{"formula": "Al1 Na3 Ni2 O6", "sg": "C2/m, No. 12", "case": "double counting: following, kelvin: 600", "xc": "PBEsol+DMFT at 600 K, paramagnetic", "paramagnet's largest lasting local moment along one axis by DMFT [μB]": 1.0, "largest instantaneous local moment along one axis by DMFT [μB]": 1.35}
{"formula": "Al2 F7 Na1", "sg": "Pmmn, No. 59", "xc": "r²SCAN+rVV10", "bulk modulus [GPa]": 62}